First-principles data

- OH-functionalized amorphous SiO₂ at 4.1 OH/nm², etch step (*O)2SiF2 + HF(g) + iPrOH(g) → (*O)SiF3 + *OH + CH3(CH(CH3)(OH))(g) (HF breaking the Si-O back bond, with iPrOH as the proton's relay; once the site has reacted with 1 HF), Si site, starting coordination 2 F (1.57, 1.58 Å) + 2 O (1.60, 1.61 Å), rupture of the 1.61 Å bond, lateral cell area 1.45 nm²: HSE06-D3(BJ)//r2SCAN+rVV10 (remark: one patch of a glass that a learned potential made; one site of one small amorphous model; the surface is metastable, as it has a lower form) calculated electronic gap of the starting thin slab model, counting surface states 7.42 eV, highest occupied level of the slab relative to the vacuum level before reaction -8.96 eV, E_LUMO (slab, before reaction, vs. vacuum) -1.54 eV, calculated band gap E_g of the thin slab after reaction (surface states included, any gas-phase product removed) 7.52 eV, highest occupied energy level of the slab relative to vacuum after the reaction step and removal of any gaseous product -9.27 eV, lowest unoccupied energy level of the slab relative to vacuum after the reaction step and removal of any gaseous product -1.75 eV